We ran r2SCAN+rVV10 on the ligand transfer F* + SiCl4 → Cl* + SiFCl3, which hands Cl to a top Zr atom (originally bonded to 5 F and 3 O; already with 1 Cl in place of as many F) on fluorinated monoclinic ZrO2(-111), with 18.0 F per nm² (1.33 nm² cell) (remark: the starting surface has a lower form; the surface is metastable, as it has a lower form) and found that its chlorine-zirconium distance in the transition-state geometry, for the bond that forms is 2.76 Å, its silicon-fluorine distance in the transition-state geometry, for the bond that forms is 1.86 Å, its interatomic Si-Cl distance in the activated complex (bond cleaved by the reaction) is 2.23 Å, its interatomic F-Zr distance in the activated complex (bond cleaved by the reaction) is 2.07 Å and its minimum possible magnitude of the TS imaginary frequency is 29 1/cm.